Computed values

amorphous Al2O3 with a surface F density of 7.2 nm⁻², reaction MoCl5 → MoCl4* + Cl*, supercell area 1.11 nm², p_gas = 10 Pa | transition-state theory on HSE06-D3(BJ)//r2SCAN+rVV10 (remark: r2SCAN+rVV10 missed its lab check on sticking probabilities; includes a rearrangement of the surface; one patch of a glass that a learned potential made; the adsorbed molecule has a nearly broken bond; the saddle may be that of another motion; the slab has a lower form; with estimated vibrations) | common logarithm of the forward reaction rate coefficient (per second, from the adsorbed state) at 250 °C: -0.6
amorphous SiO2 surface bearing 4.1 OH groups per nm², reaction O-H* + Ru(EtCp)(dmpd) → O-Ru(EtCp)* + Hdmpd (Ru(EtCp)(dmpd) = (2,4-dimethylpentadienyl)(ethylcyclopentadienyl)ruthenium) at a full inhibitor layer of (dimethylamino)trimethylsilane (bound by SiMe3(NMe2) + H* → SiC3H9* + C2H7N; 2.8 per nm²), less one molecule per cell,, supercell area 1.45 nm², p_gas = 10 Pa | transition-state theory on optB88-vdW//r2SCAN+rVV10 (remark: not checked against measurements; from a constrained structure, not a true saddle; one patch of a glass that a learned potential made; the slab has a lower form; the top may be a constrained point on the way into the layer; with estimated vibrations) | common logarithm of the forward reaction rate coefficient (per second, from the adsorbed state) at 250 °C: -4.3 | log10 of the rate constant of the reverse reaction in s⁻¹ at 250 °C: 2.9 | base-10 logarithm of the reactive sticking coefficient, 250 °C: -14.2
bare copper(111), reaction Ru(tmm)(CO)3 → Ru(tmm)(CO)2* + CO* (Ru(tmm)(CO)3 = tricarbonyl(trimethylenemethane)ruthenium) at a full inhibitor layer of octylphosphonic acid (bound by OctPO3H2 → PC8H18O3* + ½ H2; 5.4 per nm²), supercell area 1.48 nm², p_gas = 10 Pa | transition-state theory on rev-vdW-DF2//r2SCAN+rVV10 (remark: not checked against measurements; a surface atom is drawn up, over an unknown barrier; from a constrained structure, not a true saddle; the inhibitors move aside, over an unknown barrier; with estimated vibrations) | common logarithm of the forward reaction rate coefficient (per second, from the adsorbed state) at 250 °C: -52.0
bare tungsten(110), reaction MoF6 → MoF5* + F* at a full inhibitor layer of butanal (bound by butanal → C4H7O* + ½ H2; 4.0 per nm²), supercell area 1.48 nm², p_gas = 10 Pa | transition-state theory on rev-vdW-DF2//r2SCAN+rVV10 (remark: not checked against measurements; from a constrained structure, not a true saddle; the adsorbed precursor is ionized, so this holds only at about one per cell; the top may be a constrained point on the way into the layer; with estimated vibrations) | common logarithm of the forward reaction rate coefficient (per second, from the adsorbed state) at 400 °C: 6.9
amorphous HfO2 surface bearing 6.7 OH groups per nm², reaction Si(nPr)Cl3 → Si(nPr)Cl2* + Cl* (Si(nPr)Cl3 = trichloro(propyl)silane), supercell area 1.19 nm², p_gas = 10 Pa | transition-state theory on optB88-vdW//r2SCAN+rVV10 (remark: r2SCAN+rVV10 missed its lab check on sticking probabilities; a lower path may exist; includes a rearrangement of the surface; one patch of a glass that a learned potential made; other bonds change too; with estimated vibrations) | common logarithm of the forward reaction rate coefficient (per second, from the adsorbed state) at 250 °C: 8.9
amorphous-like RuO2 layer on Ru(0001) with 3.8 surface OH per nm² (modelling Ru's native oxide), reaction O-H* + Ru(tmm)(CO)3 → O-Ru(CO)3(tmm·H)* (Ru(tmm)(CO)3 = tricarbonyl(trimethylenemethane)ruthenium) at a full inhibitor layer of butylphosphonic acid (bound by BuPO3H2 + OH* → PC4H10O3* + H2O; 3.8 per nm²), less one molecule per cell,, supercell area 1.57 nm², p_gas = 10 Pa | transition-state theory on rev-vdW-DF2//r2SCAN+rVV10 (remark: not checked against measurements; a surface atom is drawn up, over an unknown barrier; from a constrained structure, not a true saddle; its electronic state is in doubt; one patch of a glass that a learned potential made; the reference layer relaxed to a lower form; with estimated vibrations) | common logarithm of the forward reaction rate coefficient (per second, from the adsorbed state) at 250 °C: -21.2
pristine TiN(100), reaction [C2H6N]* + RuCpEt(CO)2 → [C2H6N]Ru(C5H5)Et(CO)* + CO (RuCpEt(CO)2 = dicarbonyl(cyclopentadienyl)(ethyl)ruthenium) at a full inhibitor layer of bis(dimethylamino)dimethylsilane (bound by SiMe2(NMe2)2 → SiC4H12N* + C2H6N*; 1.1 per nm²), supercell area 1.78 nm², p_gas = 10 Pa | transition-state theory on rev-vdW-DF2//r2SCAN+rVV10 (remark: not checked against measurements; an unconfirmed saddle; its electronic state is in doubt; with estimated vibrations) | common logarithm of the forward reaction rate coefficient (per second, from the adsorbed state) at 250 °C: -11.8
Ru(0001) at full monolayer H* coverage on fcc sites, reaction Ru(dmbd)(CO)3 → Ru(dmbd)(CO)2* + CO* (Ru(dmbd)(CO)3 = tricarbonyl(2,3-dimethylbutadiene)ruthenium), supercell area 1.01 nm², p_gas = 10 Pa | transition-state theory on optB88-vdW//r2SCAN+rVV10 (remark: r2SCAN+rVV10 missed its lab check on sticking probabilities; another reaction may be faster; the saddle may be that of another motion; with estimated vibrations) | common logarithm of the forward reaction rate coefficient (per second, from the adsorbed state) at 250 °C: 5.3
(2×1) oxygen-covered Mo(110) surface (½ ML in threefold sites), reaction [C6H6N]* + Hf(NMe2)4 → NMe2* + [C6H6N]Hf(NMe2)3 (Hf(NMe2)4 = tetrakis(dimethylamido)hafnium) at a full inhibitor layer of aniline (bound by aniline → C6H6N* + ½ H2; 3.9 per nm²), supercell area 1.82 nm², p_gas = 10 Pa | transition-state theory on optB88-vdW//r2SCAN+rVV10 (remark: not checked against measurements; from a constrained structure, not a true saddle; with estimated vibrations) | common logarithm of the forward reaction rate coefficient (per second, from the adsorbed state) at 250 °C: -25.7
bare platinum(111), reaction Hf(MeCp)2Me(OMe) → C14H19HfO* + H* (by C-H scission; Hf(MeCp)2Me(OMe) = methoxo(methyl)bis(methylcyclopentadienyl)hafnium), supercell area 1.07 nm², p_gas = 10 Pa | transition-state theory on optB88-vdW//r2SCAN+rVV10 (remark: r2SCAN+rVV10 missed its lab check on sticking probabilities; its electronic state is in doubt; with estimated vibrations) | common logarithm of the forward reaction rate coefficient (per second, from the adsorbed state) at 250 °C: 3.6